gas-phase electron-impact dissociative ionization e + InCl(AsH<sub>3</sub>) → In(AsH<sub>3</sub>)⁺ + Cl + 2e by B2GP-PLYP-D3(BJ)//ωB97X-D3(BJ) (remark: not checked against measurements) → thermodynamic threshold (T = 0 K) 9.66 eV
gas-phase ion-pair formation e⁻ + LaMe2(OH) → LaMe2⁺ + OH⁻ + e⁻ by PBE0-D3(BJ)//ωB97X-D3(BJ) (remark: not checked against measurements) → thermodynamic threshold (T = 0 K) 8.75 eV